Calculated properties

According to r2SCAN+rVV10, tetragonal BaZrN2(001)/cubic InAs(110) has a work of interfacial separation of 0.752 J/m², a shortest nearest-neighbour distance across the interface of 2.18 angstrom and an interface dipole Δ of -2.62 eV. According to r2SCAN+rVV10, orthorhombic Cu3Sn(001)/tetragonal BaWO4(001) (remark: this method failed a lab check: work of separation) has a work of interfacial separation of 0.413 J/m². According to r2SCAN+rVV10 with HSE06 band edges, InSe(0001) [P-6m2] on top of hexagonal CaAgP(10-10) has a valence band offset ΔEv (positive if lower in the substrate) of -1.59 eV and a conduction band offset ΔEc (positive if lower in the substrate) of -0.630 eV. At the r2SCAN+rVV10 level, cubic VTc(110)/cubic InP(110) (remark: this method failed a lab check: work of separation) shows a work of interfacial separation of 2.81 J/m². At the r2SCAN with HSE06 band edges level, AuIr on an a-SiO2 substrate (remark: a learned potential made the glass; doubtful) shows a p-type Schottky barrier height of 4.54 eV. At the r2SCAN+rVV10 with HSE06 band edges level, Fm-3m RbBr(100) on Pmc21 ScAlN2(010) [wurtzite (10-10)] shows a valence band offset ΔEv (positive if lower in the substrate) of -2.93 eV and a conduction band offset ΔEc (positive if lower in the substrate) of -1.78 eV. According to r2SCAN+rVV10, cubic Co2MnSi(110)/cubic KTaO3(110) has a shortest nearest-neighbour distance across the interface of 1.90 angstrom and an interface dipole Δ of 0.771 eV. According to r2SCAN+rVV10, P-31m CdAs2O6(10-11) on Fm-3m Rb2O(110), fit 2 has a work of interfacial separation of 1.39 J/m², a shortest nearest-neighbour distance across the interface of 1.69 angstrom and an interface dipole Δ of 2.60 eV. At the r2SCAN+rVV10 with HSE06 band edges level, Pmc21 AlGaN2(010) [wurtzite (10-10)] on R-3c Al2O3(01-12) shows a valence band offset ΔEv (positive if lower in the substrate) of 1.38 eV and a conduction band offset ΔEc (positive if lower in the substrate) of -2.43 eV. At the r2SCAN+rVV10 level, Pd(111) bonded to MgO(001) (rock salt structure) shows an interface spacing of 2.61 angstrom. According to r2SCAN+rVV10, rhombohedral BiAlO3(11-20)/trigonal SiO2(10-10) has a shortest nearest-neighbour distance across the interface of 1.58 angstrom. At the r2SCAN+rVV10 with HSE06 band edges level, CoAl(110) on TiO2-ended SrTiO3(001) (cubic perovskite structure) shows an n-type Schottky barrier height of 0.162 eV. According to r2SCAN+rVV10, Pnnm FeP2(010) on I-42d CuInS2(103) has a work of interfacial separation of 1.23 J/m², a shortest nearest-neighbour distance across the interface of 2.08 angstrom and an interface dipole Δ of -0.299 eV. At the r2SCAN+rVV10 level, tetragonal MoSi2(101)/orthorhombic SiB3(010) (remark: this method failed a lab check: work of separation) shows a work of interfacial separation of 2.85 J/m². According to r2SCAN+rVV10, monoclinic Ba3As14(010)/orthorhombic BaMgF4(010) has a work of interfacial separation of 0.260 J/m², a shortest nearest-neighbour distance across the interface of 2.57 angstrom and an interface dipole Δ of 1.62 eV. According to r2SCAN+rVV10 with HSE06 band edges, the cubic CuAu3(100)/tetragonal HgI2(001) interface (remark: this method failed a lab check: a barrier's change between two metals on one substrate) has an n-type Schottky barrier height of 0.0723 eV and a p-type Schottky barrier height of 1.70 eV. According to r2SCAN+rVV10 with HSE06 band edges, the cubic Cu(100)/orthorhombic BiGaO3(001) interface, coincidence cell 3 (remark: this method failed a lab check: a barrier's change between two metals on one substrate) has an n-type Schottky barrier height of 0.535 eV and a p-type Schottky barrier height of 2.41 eV. According to r2SCAN+rVV10, monoclinic MoO2(10-1)/orthorhombic Li2PdO2(001), coincidence cell 2 (remark: this method failed a lab check: work of separation) has a work of interfacial separation of 0.470 J/m². According to r2SCAN+rVV10, tetragonal TiAl3(101)/orthorhombic Cu2CdSiS4(010) has a shortest nearest-neighbour distance across the interface of 2.34 angstrom and an interface dipole Δ of -0.269 eV. At the r2SCAN+rVV10 with HSE06 band edges level, P4/ncc Sr3SiO5(100) on P-3m1 BaMg2P2(10-11) shows a valence band offset ΔEv (positive if lower in the substrate) of -2.64 eV and a conduction band offset ΔEc (positive if lower in the substrate) of 1.21 eV. At the r2SCAN+rVV10 with HSE06 band edges level, Ia-3 Gd2O3(110) on Pnma GdGaO3(100) (remark: 4f levels left out) shows a valence band offset ΔEv (positive if lower in the substrate) of 0.632 eV and a conduction band offset ΔEc (positive if lower in the substrate) of 0.201 eV. According to r2SCAN+rVV10 with HSE06 band edges, Fm-3m Rb2PtCl6(111) on P63/mmc MoTe2(0001) has a valence band offset ΔEv (positive if lower in the substrate) of -2.29 eV and a conduction band offset ΔEc (positive if lower in the substrate) of -0.479 eV. According to r2SCAN+rVV10 with HSE06 band edges, the tetragonal Ta5Si3(101)/tetragonal InGaSb2(100) [zincblende (110)] interface (remark: this method failed a lab check: a barrier's change between two metals on one substrate) has an n-type Schottky barrier height of -0.0399 eV and a p-type Schottky barrier height of 0.152 eV. At the r2SCAN+rVV10 with HSE06 band edges level, tetragonal Bi2OS2(001) on top of tetragonal Ba2SnO4(001) shows a valence band offset ΔEv (positive if lower in the substrate) of 1.39 eV and a conduction band offset ΔEc (positive if lower in the substrate) of -2.09 eV. According to r2SCAN, Mg3Ta on amorphous HfSiO4 (remark: a learned potential made the glass) has an electrode work function (WF) after interface cleavage of 3.36 eV. At the r2SCAN+rVV10 with HSE06 band edges level, Cmcm Zr3AlN(001) on Pa-3 PtP2(110) (remark: this method failed a lab check: a barrier's change between two metals on one substrate) shows an n-type Schottky barrier height of 1.05 eV and a p-type Schottky barrier height of 0.708 eV. At the r2SCAN+rVV10 level, monoclinic NdSe2(100)/cubic SrTiO3(100) shows a work of interfacial separation of 0.786 J/m², a shortest nearest-neighbour distance across the interface of 2.25 angstrom and an interface dipole Δ of 0.920 eV. At the r2SCAN+rVV10 with HSE06 band edges level, Pm-3n Mo3Ge(100) on Pca21 ZrO2(100) (remark: this method failed a lab check: a barrier's change between two metals on one substrate) shows an n-type Schottky barrier height of 1.52 eV and a p-type Schottky barrier height of 3.98 eV. According to a dielectric-dependent hybrid with spin–orbit coupling, BaSnO3/Ba0.5Sr0.5ZrO3 on SrZr0.5Sn0.5O3(001) has a valence band offset ΔEv (positive if lower in the second layer) of -0.141 eV, a computed band gap Eg of the first layer of 3.30 eV and a computed band gap Eg of the second layer of 5.56 eV. At the r2SCAN level, triclinic As2CaP in P-1 shows a formation energy of -0.68 eV atom⁻¹. According to r2SCAN+rVV10, cubic MgAg(111)/monoclinic Y2SiO5(11-1), coincidence cell 2 (remark: this method failed a lab check: work of separation) has a work of interfacial separation of 1.32 J/m². According to derived from HSE06 and from an estimate of the branch point (r2SCAN+rVV10), monoclinic ordered Ba3Sb0.5P1.5 in P21/m has a shifted CNL position E_CNL − EC of -0.658 eV.